Calculated properties

formula & symmetry & method & crystallographic density D_x [g cm⁻³] & mean nearest-neighbour distance [Å] & unit cell dimension a [Å] & cell length c [Å] & mean distance d_avg of the 8 nearest atoms from the Pt site [Å] \\
\hline
RhPtAl2 & P4/mmm & PBEsol & 10.64 & 2.606 & 3.090 & 5.754 & 2.636 \\